Computed values

PdNi2AgIn2 (Cmmm) by LDA (VWN) → calculated energy band gap 0.00 eV
C18H14O2Se2 (No. 2), (001) in-plane biaxial strain of -1.5% by rVV10 → calculated energy band gap 0.53 eV
Ga4NP3 (No. 156), at p = 3 GPa by sX-LDA → calculated energy band gap 0.00 eV
C18H12N2O2 (No. 5) by HSEsol → calculated energy band gap 3.66 eV
YMgAl4 (No. 216) by HSE12s → calculated energy band gap 0.00 eV
ScCoZn (No. 74) by PBEsol+DMFT → calculated energy band gap 0.00 eV
Ru2Co3Ag3 (No. 25) by r2SCAN → calculated energy band gap 0.00 eV
C32H34N2O2S2 (No. 2), at p = 1.5 GPa by DD-PBE0 → calculated energy band gap 1.90 eV